DFT results

Task: estimate the MS0 result for Ge5Sb3 in Pm-3m (remark: doubtful: the cell and its end members may not have kept one structure).
Answer: mixing energy relative to Sb and Ge in the R-3m structure 20.09 meV atom⁻¹